TiMo3S2Se6 in P3m1, ε_biax = -3% in the (0001) plane
functional: rVV10
volume: 20 Å³/atom

LaPdGa in Imm2
functional: r2SCAN
volume: 22 Å³/atom

Cs3RbPd2Te4 in C2, at 1 GPa
functional: r2SCAN
volume: 37 Å³/atom

InGa2N2As in Imm2, ε_biax = -1.5% in the (001) plane
functional: MACE-MPA-0 (machine-learned potential)
remark: doubtful: it relaxed to a cell whose proportions differ from the given one's by over 8%
volume: 16 Å³/atom

ordered Sn0.75Ge0.25Te in Pm
functional: r2SCAN+rVV10
volume: 31 Å³/atom

MnPb intermetallic in P2_13
functional: r2SCAN
volume: 22 Å³/atom

TiRh2Al3 intermetallic in P4/mmm, ε_biax = +0.75% in the (001) plane
functional: AM05
volume: 14 Å³/atom

1T-vanadium diselenide, -2% strain applied along the [0001] axis
functional: HSE06+D3(BJ)
volume: 19 Å³/atom